{"compound": "PdFe₂CoNi", "space_group": "P4mm", "method": "DFT-PBEsol", "net magnetization [μB per atom]": 1.62}
{"compound": "Na2InNiF8", "space_group": "P2/m", "method": "rev-vdW-DF2", "net magnetization [μB per atom]": 0.08}
{"compound": "Ta2MnSe4", "space_group": "C2/m", "system": "spins up-up-down", "method": "v2-sregTM", "net magnetization [μB per atom]": 0.23}
{"compound": "Hf₃VS₈", "space_group": "R3̄m", "method": "r2SCAN+D3(BJ)", "net magnetization [μB per atom]": 0.08}
{"compound": "Fe₄Pt₃Mn", "space_group": "C2/m", "method": "DFT-r2SCAN", "net magnetization [μB per atom]": 2.15}
{"compound": "HfNiSiAs", "space_group": "P4/nmm", "method": "SOGGA", "net magnetization [μB per atom]": 0.04}
{"compound": "SrFe₂Se₆", "space_group": "P3̄1m", "system": "under an applied pressure of 1 GPa", "method": "MS0", "net magnetization [μB per atom]": 0.42}
{"compound": "MnFe₃Co₃Pt", "space_group": "P4mm", "system": "(001) in-plane biaxial strain of -3%, no out-of-plane cell relaxation", "method": "DFT-PBEsol", "remark": "not the ground state", "net magnetization [μB per atom]": 1.73}
{"compound": "rhombohedral BiFeO₃", "system": "[11̄00]–[112̄0] shear strain: +5.4%", "method": "PBEsol+U", "net magnetization [μB per atom]": 0.00, "expt.": "BiFeO3 (perovskite): saturation moment per atom = 0.01 μB (in a saturating field, 5 K, weak ferromagnetism of canted antiferromagnet, epitaxial film, SQUID magnetometry)"}
{"compound": "MoIr₃Co₂", "space_group": "P6̄m2", "system": "in the MoCu₃Co₂ lattice", "method": "LAK", "net magnetization [μB per atom]": 0.77}
{"compound": "Ni₂P₂O₇", "space_group": "C2/m", "method": "DFT (LDA)", "net magnetization [μB per atom]": 0.36}
{"compound": "Fe₃GaC₂", "space_group": "P6₃/mmc", "method": "DFT-r2SCAN", "net magnetization [μB per atom]": 0.63}
{"compound": "Mn5Pt4Au", "space_group": "P4/mmm", "system": "spins ferromagnetic", "method": "DFT (LDA)", "net magnetization [μB per atom]": 2.13}
{"compound": "Co₂CuIn₄", "space_group": "C2/m", "system": "in the Co₂CuAl₄ lattice", "method": "DFT-HSE06", "net magnetization [μB per atom]": 0.35}
{"compound": "Gd₂Ti₂O₇", "space_group": "C2/m", "method": "PBEsol+SOC", "net magnetization [μB per atom]": 1.26}
{"compound": "CoPtAl₂", "space_group": "P2₁", "method": "BEEF-vdW", "net magnetization [μB per atom]": 0.20}
{"compound": "CrIn₁₂", "space_group": "Im3̄", "method": "HSE12s", "remark": "not the ground state", "net magnetization [μB per atom]": 0.34}
{"compound": "Fe₅Pt₂", "space_group": "C2/m", "system": "in the Fe₅Co₂ lattice", "method": "DFT (LDA)", "net magnetization [μB per atom]": 1.59}
{"compound": "BaCeFe₂O₆", "space_group": "P4/mmm", "method": "optB86b-vdW+SOC", "remark": "doubtful", "net magnetization [μB per atom]": 0.52}
{"compound": "Mn4CoAl5", "space_group": "P4/mmm", "system": "+1% biaxial strain in the (001) plane", "method": "SOGGA11", "net magnetization [μB per atom]": 0.90}
{"compound": "W5Co", "space_group": "Cmmm", "method": "DFT-PBEsol", "net magnetization [μB per atom]": 0.26}
{"compound": "Cr5AlSi4", "space_group": "P4/mmm", "method": "PBEsol+SOC", "net magnetization [μB per atom]": 0.75}
{"compound": "Sr₂NiO₃Cl", "space_group": "P4/nmm", "method": "DFT-HSE06", "net magnetization [μB per atom]": 0.14}
{"compound": "Hf₂VS₅Te", "space_group": "P3m1", "system": "in the Hf₂TaS₅Te lattice", "method": "rVV10", "net magnetization [μB per atom]": 0.13}